FrSnS3 in P-1 by r²SCAN+rVV10 -> S–S nearest-neighbor distance 2.10 Å, Sn–S nearest-neighbor distance 2.42 Å, Fr–S nearest-neighbor distance 3.55 Å
orthorhombic GdPtGe2 in Immm, No. 71 by r2SCAN meta-GGA -> heat of formation -0.92 eV atom⁻¹
tetragonal ScHfWO6 in P4_2nm, No. 102 by HSE06 hybrid DFT -> magnitude of the largest W magnetic moment within atomic spheres 0.43 Bohr magnetons
hexagonal La5FePb3 in P6_3/mcm, No. 193 by r2SCAN meta-GGA -> N(EF) 0.43 per eV per atom